Formula	Symmetry	Case	Theory	Theoretical widest gap near the Fermi level [eV]	Theoretical gap between filled and empty levels [eV]
AlGa₄In₂Sb₇	No. 44	Sb-site Te (Te_Sb) (next to 1 Ga and 3 In), sublattice concentration 1/14	r2SCAN meta-GGA	0.310	0.000